DFT results

| crystal | system | method | remark | result |
|---|---|---|---|---|
| benzotriazole adsorbed on amorphous HfO2 with 6.7 OH per nm² | intact molecule, surface coverage 0.84 nm^-2 | RPBE-D3//r2SCAN+rVV10 | not checked against measurements; one small patch, and a learned potential made the glass | adsorption energy (negative if bound) -1.26 eV |
| atomic Br adsorbed on bare α-Al2O3(0001) | coverage 0.73 per nm² | HSE06-D3//r2SCAN+rVV10 | not checked against measurements | adsorption energy (negative if bound) -1.04 eV; adsorption energy (against half a free Br2 molecule) 0.11 eV |
| atomic F on H/Si(100)-(2×1) with a single H bonded to every dimer atom | areal density of adsorbates: 0.85 nm⁻² | r2SCAN+rVV10 | not checked against measurements; a bond of the surface opens | adsorption energy (negative if bound) -3.76 eV; adsorption energy (against half a free F2 molecule) -2.89 eV |
| CoCp2 adsorbed on dried amorphous SiO2, with strained, exposed Si and 1.4 free OH per nm² | intact molecule, surface coverage 0.69 nm^-2 | r2SCAN+rVV10 | this method missed its lab check; one small patch, and a learned potential made the glass; the surface is metastable, as it has a lower form | adsorption energy (negative if bound) -0.98 eV |
| oxygen adatom on a clean tantalum (110) surface | areal density of adsorbates: 0.81 nm⁻² | vdW-DF2 | the same calculation in r2SCAN+rVV10 missed its lab check | adsorption energy (negative if bound) -7.75 eV; adsorption energy (against half a free O2 molecule) -5.05 eV |
| adsorbed F atom on F-precovered Ir(111), precoverage 11.6 × 10¹⁴ cm⁻² | supercell area of 1.03 nm² | optB88-vdW//rev-vdW-DF2 | the same calculation in rev-vdW-DF2 missed its lab check on clean surfaces | adsorption energy (negative if bound) -3.50 eV; change in adsorption energy from the clean surface (positive if weaker) 0.12 eV |
| cyclo[C(CH2CH3)(SiCl3)CHCHCHCH] adsorbed on Ru/Si-terminated CsCl-type RuSi(110) | - | rev-vdW-DF2 | this method missed its lab check | adsorption energy (negative if bound) -1.00 eV; formation energy (against CH4(g), SiH4(g), HCl(g) and H2(g)) 3.65 eV |
| BCl3/GaAs(110), clean surface | intact molecule, surface coverage 0.74 nm^-2 | RPBE-D3//r2SCAN+rVV10 | the same calculation in r2SCAN+rVV10 missed its lab check | adsorption energy (negative if bound) -0.89 eV |
| adsorbed CO2 on Si-terminated NiSi2(111) | - | r2SCAN+rVV10//rev-vdW-DF2 | the same calculation in rev-vdW-DF2 missed its lab check | adsorption energy (negative if bound) -0.36 eV; formation energy (against H2O(g), CH4(g) and H2(g)) 1.97 eV |
| BH2N(CH3)2 on Mo(110) | - | rev-vdW-DF2 | this method missed its lab check | adsorption energy (negative if bound) -2.50 eV; formation energy (against BH3(g), NH3(g), CH4(g) and H2(g)) -2.29 eV |
| MoO2Cl2 on Mo/N-terminated β-Mo2N(001) | - | optB88-vdW//rev-vdW-DF2 | the same calculation in rev-vdW-DF2 missed its lab check | adsorption energy (negative if bound) -5.46 eV; formation energy (against Mo(s), HCl(g), H2O(g) and H2(g)) -6.30 eV |
| NH3 on a GaN(0001) slab with OH on three out of four top Ga atoms and H2O on the others | intact molecule, surface coverage 0.95 nm^-2 | HSE06-D3//r2SCAN+rVV10 | not checked against measurements; the slab has an unscreened polarization field; the surface is metastable, as it has a lower form; at best metastable, as a reacted form is lower in r2SCAN+rVV10 | adsorption energy (negative if bound) -0.59 eV |
| HF/Ge(111)-(2×2) adatom/rest-atom reconstruction (bare) | intact molecule, surface coverage 0.60 nm^-2 | rev-vdW-DF2//r2SCAN+rVV10 | the same calculation in r2SCAN+rVV10 missed its lab check | adsorption energy (negative if bound) -0.27 eV |
| F-precovered Rh(111) (13.9 F per nm²) with adsorbed HF | supercell area of 1.01 nm² | RPBE//rev-vdW-DF2 | the same calculation in rev-vdW-DF2 missed its lab check on clean surfaces; an adsorbed state may be short-lived | adsorption energy (negative if bound) 0.88 eV; change in adsorption energy from the clean surface (positive if weaker) 0.93 eV |
| acetone adsorbed on Co(0001), with a full layer of H in fcc hollows | intact molecule, surface coverage 1.19 nm^-2 | rev-vdW-DF2 | not checked against measurements; at best metastable, as a reacted form is lower in r2SCAN+rVV10 | adsorption energy (negative if bound) -0.34 eV |
| N2 adsorbed on the (010) surface of ScSi with mixed Sc/Si termination (lattice parameters c < a < b) | - | optB88-vdW//rev-vdW-DF2 | the same calculation in rev-vdW-DF2 missed its lab check | adsorption energy (negative if bound) -0.82 eV; formation energy (against NH3(g) and H2(g)) 0.73 eV |
| atomic Zn adsorbed on Ru(0001) precovered with 11.8 O per nm² | 1.02 nm² cell | r2SCAN+rVV10//rev-vdW-DF2 | the same calculation in rev-vdW-DF2 missed its lab check on clean surfaces | adsorption energy (negative if bound) -1.07 eV; change in adsorption energy from the clean surface (positive if weaker) 1.00 eV |
| AlMe2Cl adsorbed on amorphous Si2N2O with 1.7 NH2, 3.4 OH and 3.4 NH per nm² | intact molecule, surface coverage 0.85 nm^-2 | rev-vdW-DF2//r2SCAN+rVV10 | not checked against measurements; one small patch, and a learned potential made the glass; counts from the monomer, though the vapour can be largely dimers; the surface is metastable, as it has a lower form | adsorption energy (negative if bound) -1.43 eV |
| SiCl4 on hydroxyl-covered wurtzite ZnO (10-10) with μ1-OH, bridging OH and H2O densities of 3.0, 3.0 and 3.0 nm⁻², respectively | intact molecule, surface coverage 0.75 nm^-2 | r2SCAN+rVV10 in VASP | not checked against measurements; partly dissociated, with a bond stretched by over 18%; at best metastable, as a reacted form is lower in r2SCAN+rVV10; a bond of the surface opens | adsorption energy (negative if bound) -0.85 eV |
| Al(Me-amd)(CH3)2 adsorbed on Al/Sc-terminated Al3Sc(111) | Me-amd: N,N'-dimethylacetamidinate | RPBE//rev-vdW-DF2 | the same calculation in rev-vdW-DF2 missed its lab check | adsorption energy (negative if bound) 0.33 eV; formation energy (against Al(s), CH4(g), NH3(g) and H2(g)) 5.97 eV |
| InCl3 on clean CoSi2(111) with a Si-Co-Si trilayer termination | intact molecule, surface coverage 0.91 nm^-2 | r2SCAN+rVV10 | not checked against measurements; counts from the monomer, though the vapour can be largely dimers; at best metastable, as a reacted form is lower in r2SCAN+rVV10 | adsorption energy (negative if bound) -2.68 eV |
| benzotriazole adsorbed on 4H-SiC(0001), with one OH on each top Si atom | intact molecule, surface coverage 1.02 nm^-2 | r2SCAN+rVV10 | not checked against measurements; an idealized termination | adsorption energy (negative if bound) -0.72 eV |
| AsH3 adsorbed on hydroxylated rutile SnO2(110), with 4.7 terminal OH and 4.7 bridging OH per nm² | intact molecule, surface coverage 0.78 nm^-2 | rev-vdW-DF2//r2SCAN+rVV10 | not checked against measurements; depends on the slab's thickness | adsorption energy (negative if bound) -0.23 eV |
| TiI4 on (131)-oriented C54 TiSi2 with a mixed Si/Ti terminating layer (crystal axes chosen so that a < b < c) | - | r2SCAN+rVV10//rev-vdW-DF2 | the same calculation in rev-vdW-DF2 missed its lab check; some starts fell apart, so it may be short-lived | adsorption energy (negative if bound) -4.24 eV; formation energy (against Ti(s), HI(g) and H2(g)) -9.01 eV |